First-principles data

[WC] cubic ZnO2, Re at the Zn position, 1 in 8: net spin moment of the cell = 7 μB, largest spin moment on one atom = 0.714 μB
[r²SCAN] AgRhF4 (C2/c), neutral Ag vacancy, 24-atom cell: net spin moment of the cell = 1 μB, largest spin moment on one atom = 0.183 μB
[optB86b-vdW] ThBaP2O8 (C2/c), neutral P vacancy, 48-atom cell: net spin moment of the cell = 1 μB, largest spin moment on one atom = 0.342 μB
[TASK] CuSrNaF6 (P312), neutral Ar at an interstitial site, 27-atom cell: net spin moment of the cell = 6 μB, largest spin moment on one atom = 1.161 μB
[GGA-PBEsol] TiBa2Se4 (P21/m), neutral Se vacancy (site 2 of 3), 28-atom cell: net spin moment of the cell = 1.976 μB, largest spin moment on one atom = 0.881 μB
[LDA] ordered AlP0.5Sb0.5 (R3m), neutral Al on the Sb site (site 1 of 2), 72-atom cell (remark: doubtful): net spin moment of the cell = 0.500 μB, largest spin moment on one atom = 0.139 μB
[HSE] V3Nb4C2N5 (Imm2), Ta at the Nb position (site 3 of 4), 12.5% Ta: net spin moment of the cell = 8.139 μB, largest spin moment on one atom = 1.631 μB
[GGA-PBEsol] rutile SnO2 (P42/mnm), Cu substituting for Sn, 1 in 8 (remark: doubtful: the moment doesn't fit the electron count, so bands are partly filled on this k-mesh): net spin moment of the cell = 0.532 μB, largest spin moment on one atom = 0.212 μB
[LDA] In5Ga2P2As5 (Cm), Pb substituting for In (site 1 of 5), 1 in 20 (remark: doubtful): net spin moment of the cell = 0.194 μB, largest spin moment on one atom = 0.020 μB
[HSE] Pt2SbSe3 (P-3), Mn at the Sb position, 1 in 6: net spin moment of the cell = 4.425 μB, largest spin moment on one atom = 4.535 μB
[TM] stannite-type SnHgCu2Se4, Rh at the Cu position, 1 in 8 (remark: doubtful: the moment doesn't fit the electron count, so bands are partly filled on this k-mesh): net spin moment of the cell = 0.957 μB, largest spin moment on one atom = 0.470 μB
[r²SCAN] Ti6Na2O13 (P-1), Ta at the Ti position (site 2 of 3), 1 in 12: net spin moment of the cell = 1 μB, largest spin moment on one atom = 0.159 μB
[LDA] Al2Mg2CaN4 (Cm), neutral Mg vacancy (3-fold site), 27-atom cell: net spin moment of the cell = 1.918 μB, largest spin moment on one atom = 0.326 μB
[HSE] CdBeGe2As4 (I-4), Sb at the Ge position (site 1 of 2), 1 in 10 (remark: doubtful): net spin moment of the cell = 0.250 μB, largest spin moment on one atom = 0.025 μB
[GGA-PBEsol] VK2Cl3F (Immm), Br at the Cl position (next to 1 V), 1 in 15 (remark: not the ground state): net spin moment of the cell = 15 μB, largest spin moment on one atom = 2.289 μB
[AK13] MnHgC4N4Se4 (P1), S substituting for Se, 1 in 8: net spin moment of the cell = 10 μB, largest spin moment on one atom = 4.502 μB
[LDA] alpha-V2O5 (Pmmn), Cu at the vanadium position, 1 in 8: net spin moment of the cell = 0.001 μB, largest spin moment on one atom = 0.001 μB
[GGA-PBEsol] Zn5CdSeTe5 (P3m1), Sb at the Se position, 1 in 4 (remark: doubtful: the moment doesn't fit the electron count, so bands are partly filled on this k-mesh): net spin moment of the cell = 0.556 μB, largest spin moment on one atom = 0.109 μB
[GGA-PBEsol] Ga5InP4As2 (Cm), neutral Ga vacancy (site 3 of 5), 36-atom cell (remark: doubtful): net spin moment of the cell = 0.185 μB, largest spin moment on one atom = 0.028 μB
[TM] ordered Hf0.5Ti0.5O2 (Pnc2), neutral Ti self-interstitial, 24-atom cell (remark: doubtful): net spin moment of the cell = 0.484 μB, largest spin moment on one atom = 0.412 μB
[PBEsol+SOC] Ba2SH2 (P-3m1), Sb at the S position, 1 in 6 (remark: doubtful: the moment doesn't fit the electron count, so bands are partly filled on this k-mesh): net spin moment of the cell = 0.869 μB, largest spin moment on one atom = 0.214 μB, largest orbital moment on one atom, in size = 0.096 μB
[HSE] HfMnF6 (Fm-3m), Y at the Hf position, 1 in 4: net spin moment of the cell = 19 μB, largest spin moment on one atom = 4.665 μB
[r²SCAN] CuAgF6 (R-3), Cd at the Cu position, 1 in 4: net spin moment of the cell = 1 μB
[r²SCAN] Al2Ga3InN6 (Pmm2), C at the N position (site 2 of 4), 1 in 12 (remark: doubtful: the moment doesn't fit the electron count, so bands are partly filled on this k-mesh): net spin moment of the cell = 0.874 μB, largest spin moment on one atom = 0.297 μB
[GGA-PBEsol] AuCsF4 (C2/m), Mg at the Au position (site 2 of 2), 1 in 4 (remark: doubtful: it relaxed to a cell whose proportions differ from the given one's by over 8%): net spin moment of the cell = 0.992 μB, largest spin moment on one atom = 0.141 μB
[r²SCAN+rVV10] Te4O9 (R-3), Br substituting for Te (6-fold site), 1 in 8: net spin moment of the cell = 0.999 μB, largest spin moment on one atom = 0.159 μB
[TPSS] Ta4SrO11 (P6322), Mn at the Ta position (site 2 of 2), 1 in 8: net spin moment of the cell = 2 μB, largest spin moment on one atom = 1.854 μB
[GGA-PBEsol] PdF4 (I41md), Au at the Pd position, 1 in 8: net spin moment of the cell = 1 μB, largest spin moment on one atom = 0.297 μB
[GGA-PBEsol] elpasolite-type FeLiK2F6, neutral K vacancy, 30-atom cell: net spin moment of the cell = 14 μB, largest spin moment on one atom = 3.867 μB
[HLE17] NbCa3N3 (Cmcm), neutral Ca vacancy (4-fold site), 28-atom cell (remark: doubtful: the moment doesn't fit the electron count, so bands are partly filled on this k-mesh): net spin moment of the cell = 0.667 μB, largest spin moment on one atom = 0.189 μB
[r²SCAN] β1-ThK2F6, neutral F vacancy (10-fold site), 27-atom cell: net spin moment of the cell = 1 μB, largest spin moment on one atom = 0.116 μB
[AM05] SnAl2CdO6 (R3), Na at the Cd position, 1 in 7 (remark: doubtful): net spin moment of the cell = 0.335 μB, largest spin moment on one atom = 0.013 μB